DFT (PBE) run on stannic oxide (SnO2) (C2/c) finished: d_min(Sn–any atom) = 1.947 Å